Computed values

At the DFT-r2SCAN level, CdF6Si in No. 148 (+2% biaxial strain in (10-10), no Poisson relaxation) shows a lowest ω_opt(Γ) (< 0 if imaginary) of 109.9 cm^-1.
At the DFT-r2SCAN level, Au2LaSi2 in No. 139 shows a DOS within ~0.2 eV of EF of 0.260 states/eV per atom.
At the SevenNet-l3i5 (machine-learned potential) level, Cd4S6SeZn3 in No. 160 (+1% biaxial strain in (0001), no Poisson relaxation) shows an E_strain of 1.810 meV atom⁻¹ and an average in-plane normal stress (+ tensile, − compressive) of 1.181 GPa.
According to DFT-PBEsol, AsAuSi in No. 160 (ε_[11-20] = -1.5%, uniaxial) (remark: doubtful) has a static k value of 14.5.
According to DFT-r2SCAN, Al2BiSbTe4 in No. 10 has a DOS within ~0.2 eV of EF of 0.439 states/eV per atom.
According to DFT-r2SCAN, Au (gold) (-1.5% equibiaxial strain in (111)) has a resistivity–mean free path product in the basal plane of 8.391 10⁻¹⁶ Ω m² and a product of resistivity and electron mean free path along the c direction of 8.636 10⁻¹⁶ Ω m².
At the BEEF-vdW level, AgCu3Ru2 in No. 38 (1.5 GPa) shows a volume of 14.0 Å³/atom.
At the MACE-MPA-0 (machine-learned potential) level, B2Cu2Mg in No. 139 shows a bulk modulus B of 102 GPa.